Relaxed structures from a DFT study of interstitial Be at the In core of the 30° Shockley partial in InP (F-43m)

They can include metastable forms and reference structures, such as a clean host or a free molecule. Learned potentials proposed many of the starting structures, and made any amorphous part.

The defect in the dipole's cell (BeIn288P288, charge -2), relaxed in r2SCAN:
577
Lattice="22.3452 -20.4671 0.9988 21.172 20.4671 -0.9253 0 0 16.707" pbc="T T T"
P 13.004 9.789 -0.401
In 27.552 7.225 -0.254
In 15.428 10.64 -0.271
In 29.918 10.642 -0.331
P 17.896 6.387 -0.223
P 25.146 6.376 -0.194
In 20.314 7.226 -0.186
P 20.288 9.782 -0.196
P 27.519 9.777 -0.246
In 22.703 10.632 -0.189
P 15.456 13.207 -0.247
In 17.884 14.042 -0.158
In 25.117 14.043 -0.173
P 22.706 13.186 -0.142
P 17.95 16.599 -0.058
P 25.142 16.594 -0.078
In 15.859 0.431 0.01
In 20.374 17.469 -0.032
P 13.528 -0.494 0.107
In 28.004 -2.97 0.225
In 13.55 -3.049 0.275
P 30.533 -7.221 0.396
P 32.982 -3.73 0.359
In 11.187 -6.574 0.474
In 32.951 -6.31 0.482
P 11.231 -4.065 0.491
P 8.745 -7.287 0.642
In 6.368 -2.993 0.797
In 35.418 -2.93 0.868
P 6.439 -0.446 1.046
P 42.899 -0.438 1.122
In 4.097 0.445 1.06
In 40.51 0.427 1.182
P 35.635 -0.407 1.326
P 4.412 2.992 1.29
In 6.88 3.785 1.393
In 35.926 3.877 1.533
P 6.928 6.359 1.464
P 35.967 6.429 1.574
In 9.361 7.195 1.635
P 9.998 -0.661 1.68
P 11.897 2.904 1.742
P 33.514 3.131 1.675
In 31.152 7.263 1.688
P 31.139 9.808 1.734
In 11.792 10.672 1.669
P 14.245 6.378 1.77
P 28.762 6.381 1.826
P 16.651 9.791 1.829
P 31.255 -0.462 1.926
P 26.425 2.97 1.948
In 14.302 3.813 1.852
In 28.824 3.824 1.87
P 21.533 6.38 1.908
In 16.665 7.229 1.855
In 23.944 7.227 1.898
P 23.912 9.782 1.895
In 19.073 10.631 1.891
In 26.322 10.635 1.852
P 19.089 13.189 1.933
P 26.32 13.186 1.898
In 26.567 0.416 2.034
P 19.197 2.979 1.951
In 21.605 3.825 1.966
In 21.505 14.045 1.954
In 23.966 17.471 2.028
P 17.008 -0.436 2.131
P 24.171 -0.444 2.094
In 12.274 0.379 2.134
In 19.387 0.427 2.108
P 21.552 16.6 2.05
P 19.512 -17.483 2.322
In 21.924 -16.621 2.281
In 21.995 -6.394 2.342
P 21.93 -3.838 2.26
In 17.12 -2.99 2.277
In 24.343 -2.995 2.265
In 33.498 0.658 2.257
P 22 -14.061 2.355
In 17.197 -13.196 2.413
In 24.421 -13.214 2.368
P 24.444 -10.652 2.387
P 17.201 -10.642 2.436
In 19.609 -9.796 2.385
In 26.87 -9.817 2.441
P 26.858 -7.254 2.394
P 19.584 -7.24 2.359
In 14.769 -6.424 2.43
P 14.743 -3.874 2.37
P 29.233 -3.837 2.352
In 31.655 -2.952 2.383
In 29.279 -6.396 2.464
In 10.001 -3.122 2.511
P 31.726 -10.69 2.57
In 12.392 -9.866 2.553
P 12.392 -7.334 2.566
P 34.161 -7.217 2.6
In 7.553 -6.419 2.749
In 36.595 -6.4 2.841
P 7.576 -3.876 2.835
P 36.652 -3.841 2.944
In 39.098 -3.012 3.042
P 2.901 -0.439 3.116
In 7.894 0.32 3.088
In 0.534 0.437 3.174
P 39.349 -0.463 3.273
In 36.962 0.368 3.405
P 8.16 2.883 3.458
P 37.085 2.953 3.596
P 10.588 6.303 3.738
In 34.777 7.264 3.683
In 10.611 3.706 3.79
In 32.366 3.993 3.783
P 32.342 6.517 3.797
In 12.999 7.212 3.841
P 13.005 9.79 3.777
In 29.934 10.648 3.838
P 30.024 2.965 3.948
In 27.562 7.234 3.92
P 27.53 9.786 3.929
In 15.43 10.638 3.912
P 15.454 13.202 3.943
In 30.064 0.383 4.017
P 15.553 2.976 3.97
In 17.964 3.828 4.024
In 25.221 3.82 4.035
P 17.897 6.387 3.955
P 25.157 6.376 3.984
In 20.314 7.227 3.992
P 20.291 9.784 3.98
In 22.706 10.636 3.987
P 22.713 13.191 4.031
In 17.882 14.038 4.026
In 25.126 14.053 3.998
P 22.82 2.969 4.065
P 17.942 16.595 4.134
P 25.169 16.604 4.083
P 27.689 -0.461 4.17
P 20.584 -0.434 4.21
In 15.762 0.424 4.184
In 22.979 0.416 4.185
In 20.364 17.464 4.154
In 20.718 -2.987 4.344
P 13.393 -0.454 4.266
P 23.118 -17.474 4.366
In 18.305 -16.631 4.422
In 25.553 -16.621 4.381
P 23.206 -7.247 4.441
P 25.559 -3.854 4.377
P 18.319 -3.838 4.378
In 13.506 -3.008 4.432
In 27.977 -2.999 4.411
P 18.384 -14.068 4.491
P 25.628 -14.06 4.458
In 20.794 -13.213 4.45
In 28.068 -13.244 4.547
P 20.81 -10.652 4.474
P 28.094 -10.67 4.539
In 15.999 -9.798 4.536
In 23.226 -9.806 4.472
P 15.976 -7.248 4.523
In 18.375 -6.392 4.451
In 25.625 -6.41 4.469
P 32.989 -3.732 4.538
P 13.602 -10.661 4.639
In 30.519 -9.807 4.641
P 30.532 -7.229 4.571
In 11.166 -6.449 4.632
P 11.147 -3.917 4.624
In 32.952 -6.318 4.661
P 8.755 -7.275 4.813
In 6.403 -2.96 4.953
In 35.45 -2.96 5.041
In 33.533 0.65 5.04
P 6.542 -0.423 5.151
In 4.175 0.42 5.177
P 42.869 -0.443 5.329
In 40.489 0.427 5.397
P 35.788 -0.457 5.539
P 4.431 2.977 5.453
In 6.913 3.732 5.551
P 6.94 6.324 5.628
In 35.93 3.872 5.697
P 9.8 -0.588 5.832
P 35.974 6.424 5.759
In 9.366 7.184 5.802
In 11.791 10.671 5.846
P 11.89 2.904 5.93
P 33.528 3.105 5.856
P 14.245 6.377 5.947
In 31.143 7.297 5.909
P 31.135 9.836 5.928
In 14.287 3.807 6.032
In 28.82 3.828 6.026
P 28.762 6.386 6.006
In 16.663 7.228 6.032
P 16.653 9.791 6.01
In 26.323 10.636 6.027
P 31.374 -0.403 6.093
P 19.194 2.979 6.13
P 26.423 2.97 6.132
In 21.603 3.821 6.146
P 21.534 6.377 6.084
In 23.945 7.225 6.073
P 23.914 9.781 6.07
In 19.076 10.632 6.068
P 19.095 13.189 6.111
P 26.319 13.186 6.07
In 21.512 14.047 6.127
P 21.568 16.603 6.224
In 23.985 17.476 6.188
P 16.966 -0.428 6.295
P 24.151 -0.448 6.303
In 12.063 0.343 6.324
In 19.357 0.425 6.28
In 26.539 0.417 6.265
P 21.923 -3.841 6.449
P 19.499 -17.483 6.503
In 21.915 -16.622 6.46
P 21.998 -14.062 6.534
In 24.418 -13.211 6.545
P 19.58 -7.239 6.546
In 21.99 -6.397 6.526
P 14.703 -3.841 6.537
P 29.246 -3.826 6.525
In 17.091 -2.981 6.452
In 24.335 -3 6.451
In 17.201 -13.195 6.592
P 17.201 -10.641 6.621
P 24.445 -10.65 6.563
In 19.608 -9.795 6.568
In 26.872 -9.814 6.614
P 26.864 -7.25 6.568
In 14.753 -6.392 6.606
In 29.286 -6.39 6.639
In 31.663 -2.917 6.551
P 31.728 -10.697 6.745
In 12.381 -9.814 6.727
P 12.363 -7.273 6.723
In 9.938 -2.95 6.706
P 34.159 -7.216 6.781
In 7.551 -6.411 6.917
In 36.592 -6.399 7.032
P 7.562 -3.877 7.008
P 36.64 -3.838 7.151
In 39.088 -3.015 7.234
P 2.946 -0.432 7.255
In 7.981 0.313 7.333
In 0.572 0.434 7.34
P 39.332 -0.464 7.497
In 36.96 0.411 7.668
P 8.146 2.899 7.663
P 37.078 2.98 7.785
P 10.589 6.318 7.917
In 34.775 7.281 7.86
In 10.591 3.724 7.958
In 32.362 3.93 7.989
P 32.361 6.468 7.981
In 13.001 7.218 8.014
P 13.008 9.797 7.955
In 29.924 10.664 8.027
P 15.544 2.978 8.147
P 30.002 2.996 8.131
P 17.895 6.386 8.131
In 27.557 7.23 8.103
P 27.526 9.784 8.108
In 15.433 10.644 8.091
P 15.459 13.209 8.129
In 30.152 0.441 8.203
P 22.815 2.967 8.246
In 17.954 3.827 8.201
In 25.219 3.82 8.219
P 25.151 6.376 8.164
In 20.312 7.226 8.167
P 20.291 9.783 8.157
In 22.706 10.635 8.161
P 22.714 13.191 8.207
In 17.89 14.042 8.204
In 25.126 14.054 8.168
P 27.775 -0.449 8.348
In 33.531 0.655 8.273
P 17.957 16.599 8.313
P 25.163 16.605 8.259
In 20.384 17.468 8.33
P 13.345 -0.434 8.432
P 20.545 -0.432 8.397
In 15.719 0.423 8.355
In 22.948 0.413 8.383
P 23.129 -17.475 8.534
In 25.565 -16.624 8.536
In 20.697 -2.986 8.524
In 18.311 -16.629 8.609
P 25.634 -14.061 8.628
In 20.799 -13.213 8.631
In 23.232 -9.805 8.649
P 23.215 -7.246 8.617
In 18.36 -6.385 8.63
In 25.634 -6.405 8.644
P 18.292 -3.83 8.556
P 25.574 -3.847 8.553
In 13.469 -2.981 8.613
In 27.993 -2.995 8.589
P 18.388 -14.068 8.67
In 28.075 -13.245 8.699
P 20.818 -10.653 8.651
P 28.097 -10.67 8.707
In 15.988 -9.786 8.713
P 15.954 -7.233 8.7
P 30.532 -7.228 8.747
P 32.973 -3.719 8.715
P 13.582 -10.634 8.816
In 30.522 -9.807 8.813
In 11.148 -6.408 8.807
In 32.948 -6.306 8.837
P 11.106 -3.878 8.788
P 8.746 -7.264 8.99
In 6.396 -2.971 9.119
In 35.423 -2.925 9.239
P 6.517 -0.422 9.313
In 4.16 0.437 9.343
P 42.918 -0.44 9.512
In 40.529 0.425 9.59
P 4.424 2.99 9.626
In 6.891 3.789 9.71
P 35.638 -0.397 9.766
P 6.933 6.366 9.804
In 35.912 3.857 9.902
P 35.967 6.411 9.928
In 9.367 7.198 9.979
In 11.795 10.681 10.022
P 9.793 -0.564 10.139
P 11.88 2.919 10.102
P 33.527 3.007 10.072
P 14.244 6.381 10.123
In 31.153 7.281 10.086
P 31.136 9.828 10.101
In 14.279 3.814 10.206
In 28.825 3.83 10.241
P 28.765 6.389 10.186
In 16.663 7.228 10.208
P 16.656 9.79 10.186
P 23.907 9.779 10.247
In 19.077 10.633 10.244
In 26.316 10.634 10.203
P 26.31 13.185 10.247
P 31.384 -0.395 10.331
P 19.178 2.974 10.308
P 26.429 2.969 10.311
In 21.589 3.817 10.322
P 21.525 6.374 10.262
In 23.936 7.224 10.251
P 19.101 13.192 10.29
In 21.518 14.049 10.304
In 26.596 0.417 10.442
P 21.58 16.606 10.405
In 24 17.478 10.371
P 16.896 -0.424 10.493
P 24.194 -0.443 10.466
In 12.062 0.367 10.514
In 19.303 0.419 10.465
In 21.932 -16.625 10.633
P 21.933 -3.84 10.615
In 17.062 -2.976 10.634
In 24.345 -2.996 10.626
P 19.516 -17.483 10.681
P 22.006 -14.064 10.711
In 24.427 -13.215 10.719
P 24.45 -10.653 10.74
In 19.61 -9.798 10.739
P 19.586 -7.242 10.711
P 26.866 -7.249 10.744
In 21.996 -6.396 10.698
P 14.665 -3.825 10.723
P 29.245 -3.827 10.707
In 31.659 -2.916 10.746
In 17.197 -13.204 10.767
P 17.202 -10.648 10.786
In 26.875 -9.813 10.785
In 14.733 -6.379 10.788
In 29.288 -6.388 10.815
P 31.73 -10.685 10.925
In 12.365 -9.776 10.91
P 12.328 -7.221 10.92
In 9.917 -2.947 10.891
P 34.161 -7.206 10.956
In 7.54 -6.419 11.091
In 36.59 -6.373 11.208
P 7.553 -3.886 11.178
P 36.635 -3.807 11.333
In 39.091 -3.01 11.406
In 7.881 0.397 11.42
In 33.555 0.641 11.397
P 3.007 -0.429 11.463
In 0.614 0.429 11.537
P 39.326 -0.46 11.666
P 8.109 2.946 11.828
In 36.95 0.4 11.888
P 37.1 2.975 11.962
In 34.773 7.266 12.026
In 10.57 3.722 12.12
P 10.584 6.316 12.098
P 13.007 9.793 12.131
In 32.394 3.924 12.212
P 32.36 6.461 12.163
In 12.998 7.214 12.192
In 29.929 10.662 12.2
P 15.523 2.968 12.327
P 30.026 2.972 12.316
P 17.887 6.376 12.309
P 25.151 6.379 12.336
In 20.305 7.221 12.345
In 27.556 7.24 12.277
P 20.289 9.779 12.334
P 27.526 9.793 12.283
In 15.431 10.643 12.264
In 22.703 10.635 12.339
P 15.459 13.209 12.295
P 22.814 2.967 12.415
In 17.942 3.815 12.382
In 25.215 3.823 12.391
P 22.717 13.192 12.386
In 17.888 14.044 12.38
In 25.129 14.054 12.35
P 25.179 16.611 12.447
P 20.568 -0.439 12.537
In 22.964 0.414 12.53
In 30.201 0.401 12.49
P 17.953 16.6 12.489
In 20.378 17.465 12.503
P 27.796 -0.441 12.552
In 15.644 0.414 12.573
P 23.136 -17.476 12.716
In 25.566 -16.624 12.717
P 18.305 -3.841 12.71
P 25.581 -3.844 12.73
In 20.706 -2.991 12.689
P 13.225 -0.432 12.7
In 18.322 -16.625 12.783
P 18.391 -14.066 12.844
P 25.636 -14.06 12.81
In 20.802 -13.211 12.804
P 20.819 -10.651 12.825
In 23.235 -9.802 12.824
P 23.219 -7.244 12.792
In 18.368 -6.395 12.795
In 25.64 -6.402 12.822
In 13.455 -2.978 12.82
In 28 -2.987 12.774
In 28.067 -13.222 12.878
P 28.097 -10.652 12.887
In 15.995 -9.8 12.879
P 15.966 -7.249 12.854
P 30.536 -7.217 12.925
P 32.981 -3.72 12.89
P 13.593 -10.655 12.961
In 30.523 -9.795 12.992
In 11.117 -6.351 13.021
In 32.952 -6.3 13.015
P 11.049 -3.782 13.044
P 8.736 -7.26 13.17
In 6.426 -3.004 13.303
In 35.403 -2.857 13.41
P 6.657 -0.446 13.51
In 4.251 0.428 13.554
P 42.904 -0.443 13.675
In 40.517 0.426 13.762
P 4.433 2.988 13.809
P 35.525 -0.321 13.916
Be 33.589 0.692 13.896
In 6.877 3.825 13.892
P 6.929 6.39 13.983
In 35.89 3.837 14.059
P 35.957 6.396 14.098
P 33.56 2.853 14.201
In 9.367 7.205 14.158
In 11.796 10.68 14.198
P 11.832 2.88 14.294
P 14.227 6.356 14.304
In 31.149 7.282 14.26
P 31.134 9.824 14.274
In 14.261 3.784 14.389
In 28.813 3.834 14.388
P 21.528 6.376 14.436
P 28.758 6.391 14.357
In 16.652 7.214 14.385
In 23.938 7.224 14.425
P 16.648 9.779 14.359
P 23.906 9.778 14.424
In 19.071 10.625 14.42
In 26.315 10.628 14.381
P 26.304 13.178 14.432
P 31.685 -0.273 14.501
P 19.191 2.974 14.479
P 26.418 2.968 14.48
In 21.599 3.82 14.496
P 19.097 13.184 14.463
In 21.514 14.045 14.482
P 16.976 -0.441 14.612
P 24.163 -0.448 14.634
In 19.362 0.422 14.608
In 26.555 0.413 14.608
P 21.573 16.602 14.578
In 23.988 17.477 14.55
In 21.933 -16.619 14.812
P 21.929 -3.843 14.788
In 17.097 -2.993 14.795
In 24.341 -2.999 14.799
P 19.519 -17.48 14.859
P 22.008 -14.058 14.887
In 17.187 -13.215 14.941
In 24.428 -13.204 14.897
P 24.456 -10.641 14.917
In 19.605 -9.803 14.914
P 19.582 -7.246 14.885
P 26.886 -7.227 14.923
In 14.758 -6.417 14.949
In 21.993 -6.399 14.872
P 14.713 -3.868 14.867
P 29.298 -3.776 14.882
In 31.718 -2.817 14.909
In 12.093 0.378 14.893
P 17.197 -10.657 14.96
In 26.882 -9.795 14.968
P 12.365 -7.294 15.04
In 29.311 -6.349 14.993
P 31.731 -10.681 15.101
In 12.38 -9.835 15.056
P 34.163 -7.209 15.13
In 7.537 -6.444 15.283
In 9.934 -3.105 15.274
In 36.59 -6.369 15.368
P 7.529 -3.904 15.394
P 36.634 -3.805 15.474
In 39.083 -2.989 15.576
P 2.991 -0.429 15.615
In 0.603 0.432 15.686
In 7.662 0.423 15.718
P 39.265 -0.435 15.817
In 36.859 0.437 15.953
P 8.086 2.954 15.998
P 9.938 -0.64 16.133
P 37.091 2.996 16.134
In 32.395 3.845 16.242
In 34.763 7.252 16.196
In 10.564 3.723 16.326
P 10.575 6.313 16.276
P 32.362 6.407 16.304
In 12.993 7.21 16.372
In 30.227 0.448 16.478
P 15.557 2.971 16.497
P 30.007 2.996 16.472
P 22.815 2.967 16.593
In 17.966 3.831 16.552
In 25.217 3.822 16.565
P 20.559 -0.437 16.72
P 27.816 -0.425 16.673
In 22.953 0.413 16.708
P 23.134 -17.475 16.893
In 25.564 -16.622 16.9
P 18.311 -3.844 16.891
P 25.585 -3.837 16.902
In 20.71 -2.989 16.865
In 18.316 -16.62 16.956
P 18.388 -14.06 17.021
P 25.633 -14.06 16.985
In 20.798 -13.207 16.979
P 20.818 -10.647 17.001
In 23.234 -9.799 17
P 15.969 -7.258 17.035
P 23.219 -7.24 16.968
In 18.37 -6.398 16.973
In 25.64 -6.396 16.996
In 28.067 -13.23 17.071
P 13.587 -10.666 17.141
P 28.095 -10.659 17.069
In 15.99 -9.81 17.056
In 30.52 -9.799 17.169
